* indium gallium zinc oxide in R3m, platinum replacing gallium ($\mathrm{Pt_{Ga}}$), ordered approximant, zero net defect charge, unpaired electrons: 1: hybrid DFT (HSE06) (remark: its small supercell probably lowers the symmetry) Pt–O interatomic distance (2 closest O neighbours) 2.01 Å, radial force constant k$_r$ between Pt and each of its 2 nearest O neighbours 13.0 eV/Å², Pt–O distance (3rd to 4th nearest O atoms) 2.03 Å, Pt–O bond-stretching force constant k (3rd–4th closest O atoms) 9.6 eV/Å², separation between platinum and its 5th closest neighboring oxygen atom 2.15 Å, Pt–O stretching force constant for the 5th nearest O atom 6.2 eV/Å²